Calculated properties

We ran TASK on the orthorhombic MgSb2Sr2(0 1 0) surface (Cmc21, #36) (8.8 Å thin film) and found that its electron affinity is 1.05 eV.
When the tetragonal Al2Au2Y(1 0 0) surface (I4/mmm, #139) (4.1 Å thin film) is calculated with HSE06, the work function is 4.52 eV.
We ran r²SCAN on monoclinic Al5Co2Rh2Ru (Cm, #8) and found that its density of states within about 0.2 eV of the Fermi level is 0.174 states/eV per atom.
When the neutral lithium vacancy in cubic LiPd2 (Fd-3m, #227) (24-atom host supercell, Li-rich regime) is calculated with PET-OMAD-S (machine-learned potential), the defect formation energy is 2.48 eV.